Relaxed structures from a DFT study of B on Ga's site at the threading screw (c-type) dislocation in GaN (P63mc)

They can include metastable forms and reference structures, such as a clean host or a free molecule. Learned potentials proposed many of the starting structures, and made any amorphous part.

The defect in the dipole's cell (BGa335N336), relaxed in r2SCAN:
672
Lattice="17.5781 -19.2567 2.5678 20.6375 19.2567 -2.5087 0 0 10.3674" pbc="T T T"
N 15.382 13.283 -1.394
N 16.968 10.527 -1.335
N 23.316 10.547 -1.295
N 24.895 13.32 -1.296
N 20.141 10.544 -1.237
N 18.548 13.305 -1.198
N 21.723 13.315 -1.166
N 20.118 16.077 -0.968
N 23.293 16.086 -1.004
Ga 13.75 8.692 -0.911
Ga 26.527 8.718 -0.877
Ga 15.348 11.441 -0.798
Ga 16.943 8.697 -0.674
Ga 24.927 11.468 -0.73
Ga 15.346 5.946 -0.647
Ga 24.953 5.95 -0.626
Ga 20.14 8.71 -0.583
Ga 23.339 8.711 -0.648
Ga 18.538 11.453 -0.618
Ga 21.735 11.461 -0.594
Ga 16.936 14.2 -0.588
Ga 18.546 5.958 -0.487
Ga 21.745 5.967 -0.475
Ga 20.129 14.207 -0.471
Ga 23.322 14.216 -0.517
N 4.259 3.241 -0.267
Ga 16.956 3.209 -0.308
Ga 23.356 3.225 -0.278
Ga 18.517 16.951 -0.271
Ga 20.154 3.217 -0.243
Ga 21.705 16.96 -0.244
N 32.909 3.246 -0.073
Ga 12.198 0.458 0.023
Ga 15.386 0.464 0.002
Ga 18.575 0.466 0.027
Ga 21.769 0.471 0.054
Ga 24.978 0.466 0.065
N 7.501 3.23 0.052
N 9.265 0.385 0.231
Ga 2.644 2.287 0.211
Ga 17.007 -2.286 0.333
Ga 28.106 0.641 0.286
Ga 5.834 2.284 0.341
Ga 34.507 2.272 0.322
Ga 23.387 -2.268 0.422
N 29.784 3.317 0.435
N 31.252 6.01 0.414
N 28.224 -3.246 0.507
Ga 13.824 -2.287 0.483
N 9.055 5.952 0.501
Ga 31.329 2.328 0.554
Ga 26.588 -2.25 0.668
N 10.62 8.708 0.699
N 29.653 8.733 0.717
Ga 24.982 -5.016 0.799
N 8.947 -3.15 0.768
N 10.74 3.214 0.808
Ga 32.88 5.039 0.78
N 7.428 -5.931 0.911
Ga 12.242 -5.027 0.9
Ga 10.632 -2.249 0.933
Ga 9.053 2.382 0.869
Ga 7.396 5.03 0.867
N 28.067 5.955 0.934
N 29.696 -0.458 1.021
N 12.222 5.946 0.976
N 13.791 8.702 1.045
Ga 10.649 -7.774 1.126
Ga 26.562 -7.793 1.087
N 26.487 8.722 1.078
Ga 28.139 -5.043 1.206
N 31.382 -3.224 1.15
Ga 29.737 5 1.238
Ga 8.986 7.779 1.15
N 15.382 11.454 1.156
N 24.899 11.489 1.225
N 5.813 -3.17 1.306
N 15.37 5.922 1.31
N 24.92 5.927 1.327
N 16.961 8.691 1.281
N 23.319 8.708 1.305
N 18.551 11.462 1.336
Ga 9.061 -4.99 1.354
N 13.797 3.138 1.446
Ga 10.583 5.023 1.392
N 20.139 8.704 1.371
N 21.726 11.473 1.359
N 16.97 14.222 1.367
N 23.307 14.247 1.438
Ga 7.477 -7.777 1.491
Ga 29.737 -7.805 1.45
N 34.524 -3.185 1.487
Ga 29.701 -2.298 1.481
N 18.55 5.934 1.467
N 21.732 5.945 1.48
Ga 12.162 7.787 1.541
Ga 28.123 7.789 1.538
N 20.135 14.232 1.482
N 26.567 3.119 1.593
N 16.965 3.167 1.648
Ga 31.327 -5.069 1.687
N 7.162 -0.377 1.653
N 20.139 3.182 1.712
N 23.301 3.189 1.676
Ga 13.751 10.541 1.651
Ga 26.524 10.557 1.716
N 18.542 16.989 1.684
N 21.712 16.997 1.711
Ga 5.875 -5.037 1.777
N 1.027 -0.415 1.83
N 4.167 -0.395 1.791
N 32.885 -0.412 1.779
Ga 15.344 7.784 1.848
Ga 15.353 13.275 1.835
Ga 7.396 -2.258 1.88
N 36.072 -0.42 1.881
Ga 13.749 5.027 1.876
Ga 26.553 5.035 1.891
Ga 24.938 7.795 1.868
Ga 16.944 10.533 1.895
Ga 23.335 10.552 1.933
Ga 24.928 13.312 1.932
N 12.245 0.289 1.978
N 15.404 0.395 1.958
N 18.566 0.419 1.982
N 21.716 0.424 2.009
N 24.804 0.385 2.011
N 27.553 0.826 2.025
Ga 18.542 7.793 2.011
Ga 21.738 7.803 2.024
Ga 20.138 10.545 1.993
Ga 18.538 13.286 2.032
Ga 32.9 -2.32 2.103
Ga 12.227 2.217 2.057
Ga 16.947 5.042 2.113
Ga 23.339 5.063 2.139
Ga 21.732 13.297 2.062
N 18.63 -16.021 2.222
Ga 4.249 -2.284 2.175
N 2.624 2.349 2.167
Ga 20.142 5.053 2.192
Ga 23.321 16.053 2.223
N 15.439 -16.021 2.256
N 17.01 -2.339 2.288
N 20.195 -2.331 2.284
Ga 8.803 0.338 2.302
Ga 15.374 2.287 2.329
N 34.446 2.332 2.283
N 5.808 2.377 2.291
Ga 20.125 16.039 2.26
N 13.832 -2.363 2.435
N 23.384 -2.34 2.381
B 27.356 2.132 2.432
Ga 18.55 2.299 2.421
Ga 21.719 2.305 2.443
Ga 24.836 2.274 2.377
N 17.014 -13.286 2.472
N 20.221 -13.283 2.493
N 18.611 -5.075 2.49
N 21.806 -5.074 2.547
Ga 31.262 0.421 2.454
N 13.811 -13.276 2.609
N 18.614 -10.549 2.591
N 17.013 -7.814 2.621
N 20.214 -7.811 2.615
N 15.417 -5.081 2.581
N 26.614 -2.314 2.632
Ga 34.475 0.437 2.622
Ga 2.604 0.459 2.569
Ga 5.718 0.471 2.572
Ga 37.658 0.45 2.633
N 31.201 2.323 2.55
N 23.431 -13.288 2.683
N 15.41 -10.548 2.66
N 21.82 -10.545 2.677
Ga 16.99 -0.456 2.714
Ga 20.144 -0.452 2.731
N 32.834 5.051 2.739
Ga 17.038 -16.974 2.766
N 13.815 -7.812 2.78
N 23.416 -7.8 2.76
N 25.008 -5.049 2.756
Ga 13.838 -0.462 2.757
Ga 23.272 -0.457 2.786
Ga 26.384 -0.425 2.845
N 8.965 2.266 2.824
N 7.425 5.059 2.821
N 12.209 -10.523 2.879
N 25.021 -10.546 2.916
N 12.23 -5.093 2.853
N 10.676 -2.425 2.893
Ga 18.614 -14.221 3.034
N 26.606 -7.786 3.045
Ga 18.605 -3.208 2.991
Ga 21.781 -3.207 3.041
Ga 4.205 3.211 2.96
Ga 15.427 -14.223 3.083
Ga 21.799 -14.22 3.133
N 10.607 -7.772 3.084
Ga 15.438 -3.214 3.07
Ga 10.713 -0.539 3.105
Ga 32.84 3.157 3.135
N 9.033 7.768 3.108
Ga 17.019 -11.472 3.214
Ga 20.205 -11.466 3.227
Ga 18.613 -8.716 3.249
Ga 17.024 -5.965 3.202
Ga 20.203 -5.96 3.189
N 28.2 -5.021 3.167
Ga 24.979 -3.174 3.221
N 29.617 5.011 3.212
Ga 15.43 -8.721 3.326
Ga 21.799 -8.709 3.322
Ga 23.388 -5.945 3.323
N 9.007 -4.995 3.315
Ga 7.38 3.177 3.264
Ga 13.831 -11.464 3.353
Ga 23.388 -11.467 3.397
N 7.429 -7.758 3.449
N 29.782 -7.787 3.408
Ga 13.852 -5.976 3.376
Ga 12.298 -3.244 3.361
N 29.88 -2.323 3.433
N 10.628 4.97 3.354
Ga 24.978 -8.707 3.542
N 12.204 7.754 3.499
N 28.065 7.79 3.496
Ga 10.659 -11.456 3.645
Ga 12.241 -8.701 3.551
Ga 26.558 -5.937 3.622
N 31.389 -5.052 3.64
Ga 31.274 5.921 3.638
N 13.786 10.533 3.607
Ga 10.653 -5.938 3.716
N 5.842 -4.985 3.735
Ga 28.165 -3.17 3.713
Ga 29.542 3.156 3.682
Ga 8.98 5.925 3.725
N 26.486 10.559 3.672
N 7.427 -2.176 3.839
N 27.768 2.366 3.828
N 13.795 4.986 3.834
N 26.426 5.081 3.838
N 15.374 7.765 3.803
N 24.886 7.812 3.824
N 16.96 10.539 3.848
N 15.369 13.311 3.786
Ga 9.062 -8.699 3.887
Ga 28.148 -8.71 3.874
Ga 10.572 8.701 3.926
Ga 29.703 8.712 3.942
N 20.134 10.552 3.947
N 23.309 10.562 3.887
N 24.894 13.323 3.888
Ga 29.733 -5.956 4.041
Ga 9.077 -3.17 3.973
N 12.242 2.174 4.002
Ga 10.566 3.136 4.001
N 18.549 7.781 3.965
N 21.721 7.795 3.978
N 18.539 13.315 3.987
N 21.718 13.321 4.017
Ga 7.476 -5.936 4.139
N 32.976 -2.279 4.057
N 4.254 -2.237 4.131
N 16.964 5.012 4.068
N 20.135 5.027 4.146
N 23.299 5.04 4.095
Ga 12.153 5.932 4.203
Ga 28.104 5.967 4.153
N 20.113 16.082 4.216
N 23.292 16.088 4.18
N 15.38 2.245 4.283
N 24.836 2.282 4.328
Ga 13.747 8.701 4.272
Ga 26.523 8.723 4.303
Ga 31.345 -3.25 4.365
Ga 29.774 -0.666 4.385
N 18.551 2.263 4.376
N 21.711 2.273 4.398
Ga 15.34 11.459 4.382
Ga 5.894 -3.181 4.531
N 31.321 0.379 4.497
N 2.648 0.499 4.522
N 5.851 0.533 4.505
Ga 15.341 5.95 4.536
Ga 16.937 8.706 4.509
Ga 23.325 8.733 4.536
Ga 24.926 11.471 4.453
N 34.506 0.485 4.575
N 37.678 0.489 4.587
Ga 24.904 6.015 4.563
Ga 20.132 8.718 4.601
Ga 18.532 11.461 4.565
Ga 21.729 11.47 4.589
Ga 16.928 14.215 4.598
N 17.01 -16.921 4.724
Ga 34.516 -3.232 4.717
N 13.774 -0.511 4.713
N 16.972 -0.494 4.669
N 20.148 -0.487 4.687
N 23.3 -0.48 4.744
Ga 13.74 3.199 4.668
Ga 26.403 3.344 4.707
Ga 18.536 5.965 4.696
Ga 21.724 5.981 4.709
Ga 20.124 14.212 4.712
Ga 23.321 14.218 4.666
N 26.374 -0.468 4.793
N 18.595 -3.231 4.946
Ga 7.507 -0.407 4.893
Ga 27.948 0.59 4.892
N 4.253 3.24 4.917
Ga 16.946 3.213 4.876
Ga 20.128 3.226 4.944
Ga 23.291 3.247 4.918
Ga 18.514 16.96 4.911
Ga 21.704 16.962 4.939
N 15.404 -14.185 5.039
N 18.607 -14.176 4.989
N 15.39 -3.236 5.026
N 21.798 -3.228 4.996
Ga 4.259 -0.453 5.025
Ga 32.914 -0.505 4.986
N 21.805 -14.167 5.087
N 20.211 -5.967 5.144
Ga 1.059 -0.464 5.058
Ga 36.089 -0.475 5.103
N 10.465 -0.409 5.085
N 32.823 3.224 5.095
N 17.007 -11.445 5.168
N 20.212 -11.438 5.18
N 18.611 -8.706 5.202
N 17.004 -5.971 5.156
N 25.017 -3.208 5.181
Ga 12.195 0.459 5.207
Ga 15.379 0.465 5.187
Ga 18.557 0.468 5.214
Ga 21.719 0.48 5.25
N 7.498 3.229 5.235
N 13.8 -11.452 5.309
N 15.404 -8.71 5.28
N 21.818 -8.703 5.277
N 13.795 -5.967 5.332
N 23.422 -5.96 5.281
N 12.165 -3.21 5.324
Ga 24.852 0.522 5.284
N 23.415 -11.447 5.352
N 9.263 0.385 5.414
Ga 2.636 2.287 5.394
Ga 15.413 -16.065 5.486
Ga 18.604 -16.052 5.451
N 12.198 -8.706 5.508
N 25.02 -8.712 5.499
Ga 17.002 -2.288 5.518
Ga 20.186 -2.284 5.513
Ga 5.83 2.284 5.525
Ga 34.458 2.266 5.502
N 10.604 -11.472 5.604
N 26.622 -5.944 5.579
Ga 23.371 -2.269 5.603
N 31.219 5.959 5.597
Ga 17.009 -13.307 5.701
Ga 20.196 -13.297 5.722
N 10.589 -5.939 5.676
Ga 18.607 -5.04 5.721
N 28.254 -3.132 5.684
Ga 13.821 -2.287 5.667
Ga 31.233 2.369 5.732
N 29.517 3.19 5.693
N 9.054 5.95 5.684
Ga 13.817 -13.319 5.829
Ga 18.607 -10.549 5.821
N 9.018 -8.704 5.844
N 28.197 -8.723 5.831
Ga 20.203 -7.792 5.846
Ga 15.423 -5.043 5.813
Ga 21.794 -5.033 5.778
Ga 23.379 -13.302 5.909
Ga 15.419 -10.556 5.889
Ga 21.795 -10.543 5.907
Ga 17.016 -7.797 5.852
Ga 26.551 -2.21 5.854
N 10.62 8.705 5.882
N 29.65 8.726 5.9
Ga 13.83 -7.798 6.011
Ga 23.391 -7.784 5.989
N 29.783 -5.945 5.996
Ga 24.978 -5.009 5.987
N 8.946 -3.151 5.952
N 10.739 3.213 5.992
Ga 7.395 5.03 6.05
Ga 32.87 5.032 5.974
Ga 12.233 -10.555 6.107
Ga 24.98 -10.551 6.143
N 7.428 -5.931 6.095
Ga 12.241 -5.028 6.085
Ga 10.632 -2.249 6.117
Ga 9.051 2.382 6.052
N 28.041 5.965 6.105
N 12.222 5.944 6.16
N 13.791 8.698 6.228
Ga 10.649 -7.777 6.31
Ga 26.569 -7.776 6.27
N 31.34 -3.138 6.323
Ga 8.985 7.778 6.333
N 26.483 8.725 6.26
N 15.388 11.441 6.336
Ga 28.149 -4.978 6.376
Ga 29.693 5.006 6.409
N 24.898 11.49 6.408
Ga 9.061 -4.99 6.538
N 5.813 -3.17 6.49
N 15.371 5.919 6.494
N 24.909 5.945 6.522
N 16.963 8.686 6.463
N 23.316 8.713 6.491
N 18.551 11.462 6.519
N 21.726 11.474 6.543
Ga 29.734 -7.784 6.634
N 13.8 3.136 6.63
N 26.495 3.175 6.637
Ga 10.582 5.022 6.575
N 20.139 8.702 6.555
N 16.972 14.225 6.552
N 23.309 14.247 6.621
Ga 7.478 -7.777 6.675
N 34.507 -3.166 6.676
N 18.553 5.93 6.652
N 21.733 5.941 6.664
Ga 12.162 7.785 6.725
Ga 28.116 7.794 6.724
N 20.138 14.231 6.665
Ga 29.717 -2.18 6.81
N 7.162 -0.377 6.837
N 16.972 3.164 6.833
Ga 13.753 10.536 6.833
Ga 31.317 -5.023 6.853
N 28.216 0.369 6.924
N 20.155 3.176 6.9
N 23.342 3.176 6.877
Ga 26.523 10.559 6.9
N 18.555 16.99 6.864
N 21.718 16.997 6.894
Ga 5.875 -5.037 6.961
N 1.026 -0.413 7.012
N 4.166 -0.395 6.974
N 32.871 -0.363 6.955
Ga 15.345 7.781 7.032
Ga 15.368 13.253 7.019
Ga 7.396 -2.259 7.063
N 36.069 -0.411 7.061
N 15.412 0.393 7.143
Ga 28.12 2.278 7.104
Ga 13.75 5.026 7.06
Ga 26.541 5.06 7.079
Ga 24.935 7.807 7.063
Ga 16.949 10.525 7.079
Ga 23.335 10.554 7.119
Ga 24.929 13.312 7.115
N 12.248 0.287 7.162
N 18.588 0.416 7.17
N 21.776 0.424 7.204
N 24.995 0.427 7.245
Ga 12.23 2.216 7.242
Ga 18.544 7.789 7.196
Ga 21.739 7.801 7.209
Ga 20.139 10.544 7.177
Ga 18.542 13.285 7.216
Ga 21.734 13.297 7.247
Ga 32.894 -2.273 7.294
N 29.486 -0.245 7.32
N 2.625 2.349 7.35
Ga 16.949 5.04 7.298
Ga 23.34 5.058 7.325
N 15.403 -16.03 7.442
N 18.616 -16.024 7.407
Ga 4.249 -2.284 7.359
Ga 20.145 5.049 7.379
Ga 20.132 16.037 7.444
Ga 23.325 16.052 7.407
N 17.014 -2.339 7.472
N 20.207 -2.328 7.468
Ga 8.804 0.337 7.485
Ga 15.379 2.286 7.514
N 5.808 2.376 7.474
N 34.453 2.352 7.461
N 13.834 -2.364 7.619
N 23.412 -2.322 7.559
Ga 18.563 2.297 7.607
Ga 21.753 2.306 7.632
Ga 24.955 2.324 7.594
N 17.005 -13.29 7.656
N 20.216 -13.285 7.677
N 18.613 -5.073 7.674
N 21.813 -5.063 7.733
Ga 31.36 0.615 7.715
N 31.244 2.506 7.683
N 13.792 -13.291 7.787
N 15.404 -10.554 7.842
N 18.611 -10.55 7.775
N 17.011 -7.815 7.805
N 20.214 -7.808 7.8
N 15.417 -5.083 7.766
N 26.647 -2.309 7.825
Ga 2.604 0.46 7.752
Ga 5.718 0.47 7.756
Ga 34.484 0.455 7.806
Ga 37.66 0.453 7.815
Ga 17.018 -16.974 7.948
N 23.429 -13.288 7.866
N 21.819 -10.544 7.861
N 23.417 -7.796 7.944
N 25.014 -5.039 7.944
Ga 13.843 -0.463 7.941
Ga 17.003 -0.456 7.898
Ga 20.182 -0.449 7.917
N 32.856 5.1 7.927
N 13.811 -7.819 7.964
N 12.23 -5.095 8.037
Ga 23.382 -0.434 7.964
Ga 26.651 -0.384 8.039
N 8.966 2.264 8.007
N 7.424 5.057 8.004
N 12.196 -10.542 8.063
N 25.019 -10.548 8.099
N 10.677 -2.426 8.077
Ga 4.206 3.211 8.143
Ga 18.609 -14.222 8.218
N 26.605 -7.791 8.226
Ga 18.613 -3.205 8.174
Ga 21.801 -3.191 8.222
Ga 15.417 -14.227 8.266
Ga 21.796 -14.221 8.316
N 10.606 -7.776 8.267
N 28.207 -5.04 8.335
Ga 15.441 -3.214 8.253
Ga 10.715 -0.54 8.289
Ga 32.895 3.219 8.343
N 9.032 7.764 8.292
Ga 17.016 -11.474 8.397
Ga 20.203 -11.467 8.41
Ga 18.614 -8.716 8.432
Ga 17.026 -5.965 8.386
Ga 20.208 -5.954 8.372
Ga 25.004 -3.156 8.404
Ga 7.38 3.176 8.447
N 29.626 5.072 8.352
Ga 13.826 -11.472 8.536
Ga 15.429 -8.724 8.509
Ga 21.799 -8.707 8.506
Ga 23.393 -5.939 8.507
N 9.008 -4.997 8.499
Ga 12.3 -3.246 8.544
N 10.629 4.968 8.538
Ga 23.386 -11.468 8.58
N 7.431 -7.76 8.632
N 29.783 -7.795 8.591
Ga 13.851 -5.979 8.559
Ga 12.236 -8.711 8.734
Ga 24.977 -8.709 8.725
N 12.205 7.749 8.683
N 28.065 7.786 8.683
Ga 10.646 -11.477 8.827
Ga 26.562 -5.944 8.798
N 31.41 -5.086 8.804
N 29.922 -2.422 8.75
Ga 31.284 5.954 8.828
N 13.791 10.52 8.79
Ga 10.653 -5.94 8.9
N 5.844 -4.986 8.919
Ga 28.174 -3.216 8.928
Ga 8.98 5.922 8.909
N 26.486 10.554 8.856
N 7.429 -2.176 9.022
Ga 29.706 3.251 8.963
N 13.798 4.983 9.018
N 26.495 4.968 9.043
N 15.378 7.76 8.988
N 24.906 7.773 9.017
Ga 9.062 -8.703 9.071
Ga 28.148 -8.714 9.058
N 28.052 2.126 9.096
N 18.556 7.773 9.149
Ga 10.571 8.693 9.11
Ga 29.703 8.714 9.127
Ga 29.743 -5.967 9.221
Ga 9.079 -3.172 9.157
N 32.985 -2.259 9.249
N 12.245 2.173 9.187
Ga 10.567 3.134 9.184
N 21.73 7.783 9.162
Ga 7.477 -5.937 9.322
N 4.257 -2.237 9.314
N 16.971 5.009 9.253
N 20.149 5.02 9.332
N 23.322 5.021 9.276
Ga 28.125 5.96 9.345
Ga 12.154 5.928 9.387
Ga 30.075 -0.689 9.528
N 15.386 2.245 9.468
Ga 31.411 -3.328 9.587
N 31.506 0.569 9.627
N 18.568 2.262 9.561
N 21.752 2.268 9.584
N 24.953 2.275 9.553
Ga 5.897 -3.182 9.714
N 2.656 0.499 9.705
N 5.855 0.533 9.688
N 34.558 0.494 9.759
N 37.698 0.491 9.769
N 17.014 -16.918 9.904
Ga 34.53 -3.228 9.9
N 13.779 -0.511 9.897
N 16.983 -0.492 9.852
N 20.177 -0.483 9.869
N 23.373 -0.484 9.909
Ga 13.744 3.197 9.853
Ga 26.641 3.167 9.924
N 26.637 -0.479 9.994
N 18.602 -3.227 10.129
Ga 7.51 -0.408 10.076
N 15.41 -14.175 10.222
N 18.609 -14.174 10.172
N 15.394 -3.233 10.209
N 21.81 -3.221 10.179
Ga 1.071 -0.465 10.242
Ga 4.264 -0.453 10.208
Ga 32.969 -0.479 10.19
N 21.805 -14.168 10.27
N 17.007 -5.967 10.339
N 20.214 -5.964 10.326
Ga 36.118 -0.478 10.29
N 10.467 -0.41 10.268
N 17.01 -11.441 10.351
N 20.213 -11.438 10.364
N 18.613 -8.703 10.385
N 25.029 -3.206 10.367
N 23.413 -11.451 10.535
N 13.809 -11.433 10.49
N 15.407 -8.702 10.463
N 21.818 -8.703 10.46
N 13.797 -5.962 10.515
N 23.423 -5.96 10.464
N 12.167 -3.208 10.507
Ga 18.608 -16.05 10.634
Ga 15.427 -16.055 10.667
N 12.2 -8.697 10.689
N 25.015 -8.722 10.681
Ga 20.195 -2.282 10.695
N 10.61 -11.45 10.781
N 26.612 -5.974 10.758
Ga 17.015 -13.302 10.885
Ga 20.198 -13.296 10.905
N 10.589 -5.937 10.859
Ga 18.61 -5.037 10.904
Ga 13.837 -13.293 11.021
Ga 18.609 -10.546 11.005
N 9.018 -8.702 11.027
N 28.195 -8.734 11.015
Ga 17.019 -7.793 11.036
Ga 20.205 -7.789 11.029
Ga 15.425 -5.04 10.995
Ga 21.797 -5.031 10.96
Ga 23.379 -13.304 11.092
Ga 15.426 -10.546 11.073
Ga 21.795 -10.543 11.09
Ga 13.833 -7.792 11.194
Ga 23.391 -7.786 11.172
N 29.789 -5.974 11.179
Ga 24.978 -10.557 11.327
Ga 12.239 -10.543 11.29
